Calculated properties

When one Sn atom on free-standing monolayer h-BN with a six-atom hole (one ring) (where it lands) is calculated with r2SCAN+rVV10 (remark: this method missed its lab check), the out-of-plane distance from the center plane of the sheet is 0.25 Å.

When solid Pd(C8H5F3NO)2 (C8H5F3NO has SMILES [O-]C(=Cc1ccccn1)C(F)(F)F) (molecular solid, space group: P-1, formula units per primitive cell: 2) is calculated with rev-vdW-DF2, the mean bond length ⟨d(Pd–O)⟩ is 1.994 Å, the mean bond length ⟨d(Pd–N)⟩ is 2.075 Å, the shortest intermolecular C···H distance is 2.58 Å, the shortest intermolecular F···H distance is 2.39 Å, the closest intermolecular C···C contact is 3.49 Å and the shortest intermolecular Pd···C distance is 3.28 Å.

We ran HSE06 hybrid DFT on interstitial Cr in alpha-quartz SiO2 (P3221) (in the lowest form on its migration path) (remark: the supercell may bias an open shell's anisotropy; not checked against measurements) and found that its minimum principal component of the elastic dipole tensor, charge state +2, Fermi level at the valence band maximum (positive for expansion) is -2.6 eV, its intermediate principal value of the elastic dipole tensor (positive = expansive) for charge state +2, Fermi level at the VBM is -0.9 eV and its highest principal component of the elastic dipole tensor, P_max (charge state +2, Fermi level at the valence band maximum, positive for expansion of the host) is 4.3 eV.

When outward migration of nitrogen at the Ir(211) stepped surface (1.4 N/nm², subsurface (≤ 2.15 Å deep) → surface, most stable site of each) is calculated with rev-vdW-DF2, the overall energy barrier without zero-point correction is 0.14 eV, the ZPE-corrected barrier minus uncorrected barrier is -0.03 eV and the frequency factor at 300 °C is 8.3e+12 s⁻¹.

When the etch step (*Si)2SiCl2 + HF(g) → (*Si)SiCl2F + *SiH (HF breaking the Si-Si back bond; once the site has reacted with 1 Cl2) on (2×1) Si(100) with one chlorine atom chemisorbed on each atom of the surface dimers (1.18 nm² surface cell) is calculated with transition-state theory on HSE06-D3(BJ)//r2SCAN+rVV10 with a ωB97M-V cluster correction (remark: r2SCAN+rVV10 missed its lab check on barriers; includes the strain of a crowded layer), the log base 10 of the number of barrier crossings per second per open site from the gas at 25 °C and 1 Torr is -16.4, the log base 10 of the number of barrier crossings per second per open site from the gas at 250 °C and 1 Torr is -8.3, the log base 10 of the number of barrier crossings per second per open site from the gas at 600 °C and 1 Torr is -3.9 and the log10 of the rate constant in s⁻¹ for reaction from the adsorbed state at 25 °C is -9.6.

When the gas-phase dissociation GaF3(NHMe2) → GaF2(NHMe2) + F is calculated with B2GP-PLYP-D3(BJ)//ωB97X-D3(BJ) (remark: not checked against measurements), the bond dissociation energy (BDE) at 0 K is 5.73 eV.

We ran optB88-vdW//rev-vdW-DF2 on a layer of O atoms adsorbed on Sc/Si-terminated ScSi(010) (lattice constants c < a < b) (surface cell area 1.16 nm²) (remark: not checked against measurements; the surface itself rearranges; at best metastable in rev-vdW-DF2; the program warned about an electronic state; may be far too high, as forms that rebuild the surface were set aside) and found that its ΔEf per adsorbate at 16.3 nm^-2 vs. O2(g), mean is -4.24 eV.

We ran HSE06 hybrid DFT on S on C's site in 4H-SiC (P63mc) (on the hexagonal site of C, net spin 1 μB at charge +1 and 0 μB at charge 0) (remark: such barriers missed their lab check, and real ones can be far lower) and found that its activation barrier for capture of an electron at charge +1, Marcus model is 0.00 eV and its hole capture barrier Eb (classical, CCD, initial charge state q = 0) is 2.27 eV.

When gaseous RuF3(OH)⁺ (doublet, cation of: trifluoro(hydroxo)ruthenium) is calculated with ωB97X-D3(BJ), the ∠(F–Ru–O)_max is 111 degrees.

When gaseous MoO(Si(OSiH3)3)F3 is calculated with ωB97X-D3(BJ), the magnitude of the dipole moment is 1.02 D.

When a Ga atom (bonded to 4 O; 3.79 Å from the defect) at an O vacancy (charge 0; the missing O was bonded to 1 Ga and 3 Zn; nearest metals Zn at 1.7 Å, Ga at 1.8 Å, Zn at 2.2 Å, Zn at 3.3 Å and Zn at 3.5 Å) in amorphous InGaZnO4 of low density (5.53 g/cm³) is calculated with r2SCAN meta-GGA (remark: such values missed their lab check; a learned potential made the glass), the ⁷¹Ga quadrupole coupling constant (C_Q) is 12.1 MHz and the electric field gradient asymmetry parameter is 0.72.

We ran transition-state theory on rev-vdW-DF2//r2SCAN+rVV10 on the reaction C2H5S* + H* → EtSH at a full inhibitor layer of ethanethiol (bound by EtSH + OH* → C2H5S* + H2O; 3.3 per nm²) on amorphous HfO2 with 6.7×10¹⁴ OH/cm² (1.19 nm² supercell) (remark: r2SCAN+rVV10 missed its lab check on layers' densities and losses; one patch of a glass that a learned potential made; the reference surface relaxed to a lower form) and found that its Arrhenius activation energy Ea,f of the forward step, T = 250 °C is 0.63 eV, its common logarithm of the forward-reaction rate coefficient in s⁻¹ at 250 °C is 6.5, its base-10 logarithm of the reverse rate coefficient in s⁻¹ at 250 °C is 12.5, its EA (Arrhenius) for volatile product desorption at 250 °C is 1.28 eV and its decadic logarithm of the rate constant for release of the gaseous product from the surface in s⁻¹ at 250 °C is 5.0.

We ran ωB97X-D3(BJ) on gaseous Rh(hfac)(CO)2 (hfac: hexafluoroacetylacetonate) and found that its magnitude of the dipole moment is 1.22 D.

We ran rev-vdW-DF2//r2SCAN+rVV10 on the reaction RuO4 → RuO3* + O* at a full inhibitor layer of methanesulfonic acid (bound by MeSO3H → CH3SO3* + ½ H2; 5.7 per nm²) on bare Ru(0001) surface (1.57 nm² supercell) (remark: not checked against measurements; includes a rearrangement of the surface; the inhibitors move aside, over an unknown barrier; the top may be a constrained point on the way into the layer) and found that its TS energy relative to separated reactants is 0.99 eV and its change in transition-state energy due to the inhibitor (inhibited − uninhibited, most favorable site on each) is 5.53 eV.

When the fragmentation of adsorbed Ta(C2H5)Cl4 into TaCl4 and C2H5 adspecies on Al-terminated Al3Ta(110) is calculated with harmonic transition-state theory on r2SCAN+rVV10//rev-vdW-DF2 (remark: the same calculation in rev-vdW-DF2 missed its lab check on barriers), the log10 of the forward rate coefficient in s⁻¹ at 200 °C is 6.4, the log10 of the forward rate coefficient in s⁻¹ at 300 °C is 7.6 and the log10 of the forward rate coefficient in s⁻¹ at 400 °C is 8.4.

We ran optB88-vdW//r2SCAN+rVV10 on the reaction HfI4 → HfI3* + I* at a full inhibitor layer of aniline (bound by aniline → C6H6N* + ½ H2; 2.0 per nm²), less one molecule per cell, on bare W(110) surface (1.48 nm² supercell) (remark: not checked against measurements) and found that its reaction energy before product desorption, relative to the separated reactants is -4.18 eV.

When the V_Al–S complex in CuAl2 intermetallic (I4/mcm) (sulfur with 4 Al and 2 Cu in its coordination shell) is calculated with r2SCAN meta-GGA, the energy quantum of the softest of the three localised sulfur vibrations with the host held fixed is 26 meV, the second-lowest of the three local vibrational mode energies of S (host atoms fixed) is 28 meV and the energy of the highest of the three local vibrational modes of S in a frozen host lattice is 32 meV.

We ran r2SCAN meta-GGA on interstitial Zn diffusion in Ge-I (path: the lowest for long-range travel, charge +2) (remark: this method missed its lab check) and found that its migration energy Em at ΔV/V0 = -1.5% (hydrostatic) is 0.194 eV, its migration energy Em at ΔV/V0 = +1.5% (hydrostatic) is 0.141 eV, its lowest migration barrier over all orientations under -2% biaxial strain in the (001) plane is 0.219 eV, its lowest migration barrier over all orientations under +2% biaxial strain in the (001) plane is 0.129 eV, its migration energy at -1% strain under uniaxial stress along [110], most favorable orientation is 0.175 eV and its migration energy at +1% strain under uniaxial stress along [110], most favorable orientation is 0.153 eV.

We ran rev-vdW-DF2 on cyclo-C(CH2CH3)(Si)CHCHCHCH_ads at the Ni/Si-terminated NiSi(111) surface and found that its net adsorbate charge (Bader partitioning of the electron density) is -1.00 e, its ΔWF on adsorption, 1.16 nm² per adsorbate is -0.60 eV and its upper end of the adsorbate's harmonic vibrational spectrum is 3100 cm-1.

We ran r2SCAN + Boltzmann transport with a constant mean free path on Hg (P6/mmm) (structure optimized with r2SCAN) (remark: this method missed its lab check; the lattice has imaginary phonons at 295 K in one or more functionals) and found that its ordinary low-field Hall coefficient RH for B ∥ a at 295 K (negative for electrons) is -12.1 ×10⁻¹⁰ m³/C, its ordinary Hall coefficient R0 in the low-field limit (T = 295 K, H ∥ c, negative for electrons) is -10.8 ×10⁻¹⁰ m³/C and its directionally averaged low-field Hall coefficient R0 at T = 295 K is -11.7 ×10⁻¹⁰ m³/C.

When the dissociation of RuCl(OH)⁻ into Ru(OH)⁻ and Cl in the gas phase is calculated with ωB97M-V//ωB97X-D3(BJ) (remark: not checked against measurements; a ground state's spin is unsure), the E_diss at 0 K is 5.40 eV.

We ran LAK on r2SCAN geometries on P-4m2 Si3Ge with 2.08% of the Si atoms replaced by P (7.5×10²⁰ cm⁻³) (ordered alloy, periodic array of neutral dopants, site beside 4 Si, at the undoped r2SCAN lattice, site symmetry -42m, no spin-orbit coupling) (remark: the same calculation in HSE06 missed its lab check; another form is close in energy, and other methods may prefer it; the sampled k-points may miss some valleys) and found that its Fermi level position with respect to the valence band edge (EF − Ev) is 1.273 eV, its electron optical effective mass is 0.470 mₑ and its unscreened Drude plasma energy is 1.49 eV.

When antipolar orthorhombic (Pbca) HfO2 with Sc on 6.25% of the cation sites and F on 3.12% of the anion sites (stress-free, one quasi-random Hf30Sc2O62F2 cell) is calculated with DFT (PBEsol) (remark: not checked against measurements), the total energy relative to the ferroelectric orthorhombic phase (Pca21) is -15.3 meV per formula unit.

We ran r2SCAN+rVV10 on an F atom (bonded to C, and to Al of the surface; one of 2 alike) of intact adsorbed hexafluoroacetylacetone (enol) on bare α-Al2O3(0001) (coverage 0.73 per nm²) (remark: at best metastable, as a reacted form is lower; a bond of the surface opens) and found that its F–C bond length is 1.47 Å, its F–Al bond length to the surface is 1.98 Å and its vertical position with respect to the top non-H surface atom prior to adsorption is 2.1 Å.

We ran r2SCAN meta-GGA on a N2 molecule at an interstitial site in amorphous InGaZnO with an In:Ga:Zn ratio of 3:1:1 (charge state 0, molecular N2, neither N atom bonded to a metal) (remark: a learned potential made the glass) and found that its interatomic distance in the N–N bond is 1.094 Å, its maximum harmonic wavenumber ν̃_max of the defect atoms, host held fixed is 2388 cm-1 and its average Bader charge of those N atoms is -0.04 e.

When the gas-phase dissociative electron attachment e⁻ + Si(allyl)Cl3 → SiCl3⁻ + allyl is calculated with r2SCAN-D4//ωB97X-D3(BJ) (remark: not checked against measurements), the thermodynamic threshold (T = 0 K) is 0.20 eV.

We ran PBEsol on rescaled r2SCAN geometries on a free-standing 0.93 nm thick (111) film of NiSi2 (Fm-3m) (9 atomic layers, both faces Si-terminated and cut 0.78 Å above the next Ni layer, 300 K, current along [10-1]) (remark: not checked against measurements) and found that its width-normalized ballistic conductance is 6.79 G₀/nm, its conductance per unit cross-section in the ballistic limit is 0.563 ×10¹⁵ S/m², its ratio of ballistic conductance per cross-sectional area to that of the bulk is 0.964 and its electrical conductivity normalized to the bulk value for the same constant relaxation time is 0.932.

We ran LAK on r2SCAN geometries on an In atom (bonded to 6 O; 3.02 Å from the defect) at interstitial H (charge +1; as a hydroxyl; nearest metals In at 2.5 Å, In at 2.5 Å, In at 3.0 Å, In at 3.0 Å and In at 3.0 Å) in amorphous In-Ga-Zn-O (In:Ga:Zn = 5:1:3) (remark: such values missed their lab check, which had only other elements; a learned potential made the glass) and found that its indium-115 quadrupolar coupling C_Q is -135 MHz.

We ran PW6B95-D3(BJ) on a saddle from the learned potential OrbMol-v2 on the gas-phase insertion ZrF4 + SiCl2 → Zr(SiCl2F)F3 (remark: not checked against measurements; DFT didn't confirm this saddle) and found that its ΔEel(separated reactants → TS) for step 2 of 2 on the singlet potential energy surface is -44.6 kJ mol⁻¹.

We ran HSE06 on r2SCAN geometries on an O atom (bonded to 3 In and 1 Ga; 2.71 Å from the defect) at an O vacancy holding one H (charge -1; as H on metal; the missing O was bonded to 3 In; nearest metals In at 1.7 Å, In at 1.9 Å, In at 2.4 Å, Ga at 3.4 Å and In at 3.4 Å) in amorphous In-Ga mixed oxide with a molar In-to-Ga ratio of 1:1 (remark: such values missed their lab check; a learned potential made the glass; metals trap two of the electrons, and in HSE06 such forms are almost never as stable as charge +1) and found that its ¹⁷O NMR quadrupolar coupling parameter C_Q is -2.54 MHz.

When the reaction SiMe3Cl → SiC3H9* + Cl* (SiMe3Cl = chlorotrimethylsilane) on bare Mo(110) surface (1.12 nm² periodic slab, gas held at 10 Pa) is calculated with transition-state theory on optB88-vdW//r2SCAN+rVV10 (remark: r2SCAN+rVV10 missed its lab check on sticking probabilities; with estimated vibrations), the log10 k_fwd (k_fwd in s⁻¹, adsorbed reactant) at 250 °C is 8.0.

When the aqueous cleavage of the Zn-O bond of Zn(OH)(H2O)2-OZn(OH)(H2O)2 (a cluster model of an oxide of In, Ga, Zn or Sn, such as IGZO or ITO) by HF (3 further explicit waters, etchant at 1 mol/L, a path on which the metal first binds the new group) is calculated with PBE0-D3(BJ)/SMD//B3LYP-D4 (remark: this method missed its lab check; the metal has fewer neighbors than in many solids, so may react far more easily than its film; the metal may hold too few waters; ωB97M-V's barriers on metals are below measured ones; forms with a further bridge, which can be much lower, were left out), the Gibbs free energy of activation ΔG‡ at 25 °C for the greatest climb from the reactants or any previously reached minimum is 43.9 kJ mol⁻¹ and the base-10 logarithm of the per-bond Eyring rate in s⁻¹ at 25 °C and an etchant concentration of 1 mol L⁻¹ is 5.1.